Q: What does r2SCAN give for an unsupported 0.7-nm-thick nanosheet with (110) faces, made of Nb in Im-3m, cubic (thickness of 3 atomic planes) (remark: not checked against measurements)?
A: The energy ΔE above the bulk crystalline phase (T = 0 K) is 0.718 eV per atom and the excess energy normalized by the nominal surface area at 0 K is 2.21 J m⁻².